Calculated properties

TiTaSi4 in F222
functional: SCAN
N(E) within ~0.2 eV of E_F: 0.233 states/eV per atom

NbSTe in P-3m1
functional: WC
N(E) within ~0.2 eV of E_F: 0.595 states/eV per atom